DFT results

When orthorhombic Rb₂Ni₂CoS₄ (space group Fmmm, No. 69) is calculated with r²SCAN, the conduction-band effective mass is 1.40 m_e. We ran r2SCAN+rVV10 on triclinic C₂₂H₂₈Br₂N₄O₂PtS₂ (space group P-1, No. 2) and found that its conduction-band effective mass is 4.30 m_e. We ran r2SCAN+rVV10 on rhombohedral elemental nitrogen (space group R-3c, No. 167) and found that its conduction-band effective mass is 3.90 m_e. We ran r2SCAN+rVV10 on RbNa2LiCl4 (space group Cmcm) and found that its conduction-band effective mass is 0.43 m_e. When orthorhombic C₂H₈Cl₂MnN₄O₂ (space group Iba2, No. 45) is calculated with r2SCAN+rVV10, the conduction-band effective mass is 34.00 m_e. We ran r2SCAN+rVV10 on Ag3SbBr2Cl6 (space group C2/m) and found that its conduction-band effective mass is 2.00 m_e. When monoclinic Rb₃AlF₆ (space group C2/m, No. 12) is calculated with r²SCAN, the conduction-band effective mass is 0.51 m_e. When monoclinic Rb₂FePu₃O₁₂ (space group C2/m, No. 12) is calculated with r²SCAN, the conduction-band effective mass is 6.30 m_e. We ran r2SCAN+U on monoclinic MgFe₂(PO₄)₂ (space group C2/c, No. 15) and found that its conduction-band effective mass is 8.20 m_e. When trigonal CsGaSbH (space group P3m1, No. 156) is calculated with r2SCAN+rVV10, the conduction-band effective mass is 0.09 m_e. When cubic Pm(BH₄)₃ (space group Fm-3c, No. 226) is calculated with r²SCAN, the conduction-band effective mass is 0.74 m_e. We ran r2SCAN+U on monoclinic RbCr₃O₅ (space group C2/m, No. 12) and found that its conduction-band effective mass is 5.70 m_e. When orthorhombic C₁₇H₁₂Mn₂O₅ (space group Pmn2₁, No. 31) is calculated with r2SCAN+rVV10, the conduction-band effective mass is 16.00 m_e. We ran r2SCAN+rVV10 on triclinic C₁₆H₁₁N₅S₂ (space group P-1, No. 2) and found that its conduction-band effective mass is 2.90 m_e. When K2PbSnCl6 (space group R3) is calculated with r2SCAN+rVV10, the conduction-band effective mass is 1.40 m_e. When Na2TlAcBr6 (space group R3) is calculated with r2SCAN+rVV10, the conduction-band effective mass is 1.80 m_e.